PBEsol gives NiRuNb2 in P4/mmm, #123 a DOS within ~0.2 eV of EF of 0.864 states/eV per atom, a mean Fermi speed of 5.030 10⁵ m/s, a G_VRH of 68.79 GPa, a Hill-averaged Young's modulus of 187.7 GPa, an elastic stiffness c11 of 267.1 GPa and an elastic stiffness c12 of 207.2 GPa.
optB88-vdW gives In5N4P in R3m, #160 (-2.25% uniaxial strain along [0001]) a DOS within ~0.2 eV of EF of 0.069 states/eV per atom.
PBEsol predicts that In4SnSb in P4/mmm has a DOS within ~0.2 eV of EF of 0.472 states/eV per atom, an elastic stiffness c11 of 46.66 GPa, an elastic stiffness c12 of 51.63 GPa, an elastic stiffness c13 of 47.79 GPa, an elastic stiffness c33 of 53.45 GPa and an elastic stiffness c44 of 6.06 GPa.
r²SCAN gives Zr2CO in R-3m, #166 a DOS within ~0.2 eV of EF of 0.281 states/eV per atom, a mean Fermi speed of 6.804 10⁵ m/s, a Drude ħω_p (rms average over x, y and z) of 5.818 eV, an ωp (basal plane) of 6.681 eV, a Drude ħω_p (c-axis component) of 3.502 eV and a direction-averaged resistivity scaling figure of merit (ρ0λ) of 12.37 10⁻¹⁶ Ω m².
HSE06 gives MnTa4 in I4/m, #87 a DOS within ~0.2 eV of EF of 0.605 states/eV per atom.
LDA predicts that CdSrSi in I-4m2, #119 has a DOS within ~0.2 eV of EF of 0.534 states/eV per atom.
optB86b-vdW+SOC predicts that Cd4Mo in Im-3m, #229 has a DOS within ~0.2 eV of EF of 0.783 states/eV per atom, a maximum local spin moment of 1.705 μ_B and a magnitude of the largest atomic orbital magnetic moment of 0.017 μ_B.
N12 gives 2H-TaSe2 in P63/mmc (+2.25% shear strain between [1-100] and [0001]) a DOS within ~0.2 eV of EF of 0.807 states/eV per atom.
mBEEF predicts that AlSc4Mg3 in P4/mmm, #123 has a DOS within ~0.2 eV of EF of 0.825 states/eV per atom.
HSE06 predicts that Pt2HfB2 in I4/mmm, #139 has a DOS within ~0.2 eV of EF of 0.243 states/eV per atom.
PBEsol predicts that NiAs-type SnIr in P63/mmc, #194 (+1.5% biaxial strain in the (11-20) plane) has a DOS within ~0.2 eV of EF of 0.383 states/eV per atom, a mean Fermi speed of 7.923 10⁵ m/s, a strain energy of 5.186 meV atom⁻¹ and a mean in-plane normal stress in the tension-positive convention of 2.746 GPa.
BEEF-vdW gives NiCa2 in I4/mcm, #140 a DOS within ~0.2 eV of EF of 0.693 states/eV per atom.
rev-vdW-DF2 gives Bi2YLa in R-3m, #166 (-0.5% biaxial strain in the (10-10) plane) a DOS within ~0.2 eV of EF of 0.152 states/eV per atom and a mean Fermi speed of 5.533 10⁵ m/s.
PBEsol gives SnAu2Sb in R-3m, #166 a DOS within ~0.2 eV of EF of 0.463 states/eV per atom and a mean Fermi speed of 10.17 10⁵ m/s.
AM05 predicts that TaCr2Mn in F-43m has a DOS within ~0.2 eV of EF of 0.699 states/eV per atom and a mean Fermi speed of 2.377 10⁵ m/s.
PBEsol gives AgPd3Hf2 in P4mm, #99 (+1% uniaxial strain along [001]) a DOS within ~0.2 eV of EF of 0.372 states/eV per atom, a strain energy of 1.105 meV atom⁻¹ and a uniaxial stress (+ tensile, − compressive) of 1.928 GPa.
rVV10 predicts that AgCd3Ba2 in R-3m, #166 (on the lattice of Ba2Mg3Ag) has a DOS within ~0.2 eV of EF of 0.906 states/eV per atom.
PBEsol gives Pd2GeSi in Pmc21, #26 (on the lattice of Ni2GeSi) a DOS within ~0.2 eV of EF of 0.182 states/eV per atom.
vdW-DF3-opt1 gives NiLaGe in P4/nmm, #129 (on the lattice of LaRuGe) a DOS within ~0.2 eV of EF of 0.826 states/eV per atom.
HSE06 gives Ga2CuIr2CoTi2 in P-4m2, #115 a DOS within ~0.2 eV of EF of 0.431 states/eV per atom, a spin polarisation near the Fermi level of 34.17 % and a maximum local spin moment of 1.749 μ_B.
LDA gives L12 Ni3Pt in Pm-3m, #221 a DOS within ~0.2 eV of EF of 1.696 states/eV per atom, a mean Fermi speed of 2.502 10⁵ m/s, a spin polarisation near the Fermi level of -61.26 % and a maximum local spin moment of 0.684 μ_B.
r²SCAN predicts that MnP-type platinum monogermanide in Pnma, #62 (+1.5% biaxial strain in the (100) plane) has a DOS within ~0.2 eV of EF of 0.268 states/eV per atom, a strain energy of 4.802 meV atom⁻¹ and a mean in-plane normal stress in the tension-positive convention of 3.058 GPa.
HSE12s gives HfAuAg in I4mm a DOS within ~0.2 eV of EF of 0.384 states/eV per atom and a mean Fermi speed of 2.446 10⁵ m/s.
HSE06 predicts that BaPtBiO6 in P312 (+1% uniaxial strain along [11-20]) (remark: doubtful: the cells may differ in a second way, such as a distortion that only some of them made, so their differences needn't come from the stated change) has a DOS within ~0.2 eV of EF of 0.497 states/eV per atom, a strain energy of -3.044 meV atom⁻¹ and a uniaxial stress (+ tensile, − compressive) of 1.419 GPa.